Calculations on the transformation of HOCl plus GeH(GeH3)3 into HCl plus GeH(GeH3)2(OGeH3) under aqueous conditions (undissociated species, c = 1 mol/L, pure H2O as implicit solvent only) with PBE0-D3(BJ)/SMD//B3LYP-D4 (remark: checked against only a few measurements) yield a Gibbs energy of reaction at 25 °C of -235.7 kJ/mol.
Calculations on the transformation of Br2 plus AlCl2(SbH2)(H2O) into SbH2Br plus AlBrCl2(H2O) under aqueous conditions (undissociated species, c = 1 mol/L, pure H2O as implicit solvent only) with PBE0-D3(BJ)/SMD//B3LYP-D4 (remark: checked against only a few measurements) yield a Gibbs energy of reaction at 25 °C of -286.3 kJ/mol.
With PBE0-D3(BJ)/SMD//B3LYP-D4, we obtain for the aqueous reaction H3PO4 + Y(OH)2(OYF2(H2O))(H2O) → YF2(OP(O)(OH)2)(H2O) + Y(OH)3(H2O) (undissociated species, c = 1 mol/L, pure H2O as implicit solvent only) (remark: checked against only a few measurements) a Gibbs energy of reaction at 25 °C of -20.7 kJ/mol.
Calculations on the aqueous reaction HF + Ge(GeH3)3(OGeH3) → GeF(GeH3)3 + GeH3(OH) (undissociated molecules at 1 mol/L in pure water, no explicit solvent) with r²SCAN-D4/SMD//B3LYP-D4 (remark: checked against only a few measurements; the continuum hydrates HF too weakly) yield a Gibbs energy of reaction at 25 °C of -38.9 kJ/mol.
Calculations on the aqueous reaction NH2OH + H16O2Si10 (SMILES O[Si]1(O)[SiH]2[SiH2][SiH]3[SiH2][SiH]([SiH2]2)[SiH2][SiH]1[SiH2]3) → H19NO3Si10 (SMILES NO[Si](O)(O)[SiH]1[SiH2][SiH]2[SiH2][SiH2][SiH2][SiH]([SiH2]2)[SiH2]1) (undissociated species, c = 1 mol/L, pure H2O as implicit solvent only) with r²SCAN-D4/SMD//B3LYP-D4 (remark: checked against only a few measurements) yield a Gibbs energy of reaction at 25 °C of -62.7 kJ/mol.
Calculations on the conversion of SiF3(Ge(SiH3)3) and H2O into SiF3(OH) and GeH(SiH3)3 in water (undissociated species, c = 1 mol/L, pure H2O as implicit solvent only) with LC-ωPBE-D3(BJ)/SMD//B3LYP-D4 (remark: checked against only a few measurements) yield a Gibbs energy of reaction at 25 °C of -82.8 kJ/mol.
With DLPNO-CCSD(T)/CBS//B3LYP-D4 plus ωB97M-V/SMD solvation, we obtain for the transformation of NH2OH plus GeH(SiH3)3 into Ge(ONH2)(SiH3)3 plus H2 under aqueous conditions (undissociated species, c = 1 mol/L, pure H2O as implicit solvent only) (remark: checked against only a few measurements) a Gibbs energy of reaction at 25 °C of 23.2 kJ/mol.
Calculations on the transformation of SiF3(SiH2PH2) plus H2O2 into SiF3(OSiH2PH2) plus H2O under aqueous conditions (undissociated species, c = 1 mol/L, pure H2O as implicit solvent only) with r²SCAN-D4/SMD//B3LYP-D4 (remark: checked against only a few measurements) yield a Gibbs energy of reaction at 25 °C of -528.7 kJ/mol.
Calculations on the transformation of CH3C(O)OOH plus SiH3(OH) into CH3COOH plus SiH2(OH)2 under aqueous conditions (undissociated species, c = 1 mol/L, pure H2O as implicit solvent only) with DLPNO-CCSD(T)/CBS//B3LYP-D4 plus ωB97M-V/SMD solvation (remark: checked against only a few measurements) yield a Gibbs energy of reaction at 25 °C of -454.2 kJ/mol.
Calculations on the transformation of H3PO4 plus GeF3(NH2) into NH3 plus P(O)(OH)2(OGeF3) under aqueous conditions (undissociated species, c = 1 mol/L, pure H2O as implicit solvent only) with ωB97M-V/C-PCM//B3LYP-D4 (remark: checked against only a few measurements) yield a Gibbs energy of reaction at 25 °C of 20.7 kJ/mol.
Calculations on the aqueous-phase process Si(NH2)(NHSiH3)3 + H3PO4 → NH3 + Si(NHSiH3)3(OP(O)(OH)2) (undissociated species, c = 1 mol/L, pure H2O as implicit solvent only) with LC-ωPBE-D3(BJ)/SMD//B3LYP-D4 (remark: checked against only a few measurements) yield a Gibbs energy of reaction at 25 °C of -50.6 kJ/mol.
With ωB97M-V/C-PCM//B3LYP-D4, we obtain for the aqueous reaction CH3C(O)OOH + SiF3(Si(GeH3)2(SiH3)) → CH3COOH + SiF3(OSi(GeH3)2(SiH3)) (undissociated molecules at 1 mol/L in pure water, no explicit solvent) (remark: checked against only a few measurements) a Gibbs energy of reaction at 25 °C of -505.2 kJ/mol.
With ωB97M-V/C-PCM//B3LYP-D4, we obtain for the transformation of HF plus AlCl2(SbH2)(H2O) into AlFCl2(H2O) plus SbH3 under aqueous conditions (undissociated species, c = 1 mol/L, pure H2O as implicit solvent only) (remark: checked against only a few measurements) a Gibbs energy of reaction at 25 °C of -132.8 kJ/mol.
With ωB97M-V/C-PCM//B3LYP-D4, we obtain for the transformation of HBr plus AlCl2(SbH2)(H2O) into AlBrCl2(H2O) plus SbH3 under aqueous conditions (undissociated species, c = 1 mol/L, pure H2O as implicit solvent only) (remark: checked against only a few measurements) a Gibbs energy of reaction at 25 °C of -105.8 kJ/mol.
Calculations on the aqueous reaction Si(OH)3(N(CH3)(SiH3)) + H3PO4 → SiH3(NHCH3) + Si(OH)3(OP(O)(OH)2) (undissociated molecules at 1 mol/L in pure water, no explicit solvent) with PBE0-D3(BJ)/SMD//B3LYP-D4 (remark: checked against only a few measurements) yield a Gibbs energy of reaction at 25 °C of -36.3 kJ/mol.
With ωB97M-V/SMD//B3LYP-D4, we obtain for the transformation of Br2 plus AlCl2(AsH2)(H2O) into AsH2Br plus AlBrCl2(H2O) under aqueous conditions (undissociated species, c = 1 mol/L, pure H2O as implicit solvent only) (remark: checked against only a few measurements) a Gibbs energy of reaction at 25 °C of -250.9 kJ/mol and an electronic energy of reaction of -249.6 kJ/mol.